r²SCAN+rVV10 predicts that Y3Au3Bi4 [R3m, rhombohedral] has an E_form of -0.69 eV atom⁻¹.
DFT-r2SCAN predicts that Sc4TiNb4N2 [I4/mmm, tetragonal] has an E_form of -0.72 eV atom⁻¹.
r²SCAN+rVV10 predicts that LiScAl2 [Fm-3m, cubic] has an E_form of -0.25 eV atom⁻¹.
DFT-r2SCAN gives Al10Si21As9 [P-4m2, tetragonal] an E_form of -0.25 eV atom⁻¹.
DFT-r2SCAN gives Ba2Y2O5 [C2/m, monoclinic] an E_form of -3.35 eV atom⁻¹.
DFT-r2SCAN gives VCr2SiB5 [Pmm2, orthorhombic] (NSP calculation) an E_form of -0.33 eV atom⁻¹.
DFT-r2SCAN predicts that Ra4SnBi [I4mm] has an E_form of -0.68 eV atom⁻¹.
DFT-r2SCAN gives rutile-type VF2 an E_form of -3.04 eV atom⁻¹.
r²SCAN+U predicts that MnFe3O5 [Cmcm, orthorhombic] has an E_form of -1.69 eV atom⁻¹.
r²SCAN+U gives NaCuO2 [Cmcm] an E_form of -1.14 eV atom⁻¹.
DFT-r2SCAN predicts that RaBeSiS4 [I-4, tetragonal] has an E_form of -1.43 eV atom⁻¹.
DFT-r2SCAN predicts that Mn2Fe3Ge3 [Cmcm] has an E_form of 0.02 eV atom⁻¹.
DFT-r2SCAN predicts that CsGaBr4 [Pnma, orthorhombic] has an E_form of -1.43 eV atom⁻¹.
DFT-r2SCAN gives CaCu5-type YCu5 an E_form of -0.19 eV atom⁻¹.
DFT-r2SCAN gives LiBa3Nb2O5(BO3)2F [Imm2, orthorhombic] an E_form of -3.07 eV atom⁻¹.
r²SCAN+U gives Na3Ni2SbO6 [C2/m, monoclinic] an E_form of -1.73 eV atom⁻¹.
r²SCAN+U gives Pb2MnTiO6 [I4mm] an E_form of -2.06 eV atom⁻¹.
DFT-r2SCAN predicts that HfNbCu [P4/nmm] has an E_form of -0.10 eV atom⁻¹.
r²SCAN+U gives SrPbCu4O4 [P-1, triclinic] an E_form of -1.22 eV atom⁻¹.
r²SCAN+rVV10 predicts that Ca2LaY5Te8 [C2/m] has an E_form of -1.66 eV atom⁻¹.
r²SCAN+rVV10 gives MgTe [P63/mmc] an E_form of -1.00 eV atom⁻¹. Experiment gives MgTe (wurtzite, P63mc) a formation enthalpy of -209.3 kJ/mol (298 K).
DFT-r2SCAN predicts that BeSi5C4N2 [P-4m2, tetragonal] has an E_form of -0.62 eV atom⁻¹.
r²SCAN+rVV10 gives RbGeI3 [Pna2_1, orthorhombic] an E_form of -0.88 eV atom⁻¹.
DFT-r2SCAN gives V4Au5N3 [P-6m2, hexagonal] an E_form of -0.64 eV atom⁻¹.
DFT-r2SCAN gives Zn13Sb10 [C2, monoclinic] an E_form of -0.04 eV atom⁻¹.
DFT-r2SCAN gives cubic BaF2 [Fm-3m, cubic] an E_form of -4.18 eV atom⁻¹. As measured, it has a formation enthalpy of -1209 kJ/mol (298 K).
r²SCAN+rVV10 predicts that Cs3In2Sb3 [Cmcm, orthorhombic] has an E_form of -0.50 eV atom⁻¹.
DFT-r2SCAN gives V2Be3Si [P6_3/mmc, hexagonal] an E_form of -0.46 eV atom⁻¹.
DFT-r2SCAN predicts that Ti3Pd2CuO [Fd-3m, cubic] has an E_form of -1.09 eV atom⁻¹.
DFT-r2SCAN predicts that La2Bi4O9 [C2, monoclinic] has an E_form of -2.09 eV atom⁻¹.
DFT-r2SCAN gives CaLa(O2)2F [Cm, monoclinic] an E_form of -2.62 eV atom⁻¹.
DFT-r2SCAN gives CdSiO3 [C2/c, monoclinic] an E_form of -2.34 eV atom⁻¹. When CdSiO3 (phase not stated) is measured, the formation enthalpy is -1189 kJ/mol, or -2.465 eV/atom (298 K).